First-principles data

Q: What does WC give for NbN (P6$_{3}$mc) (remark: doubtful: it includes the strain energy of another functional's geometry)?
A: The relative total energy (P63/mmc phase taken as zero) is 434.1 meV/atom.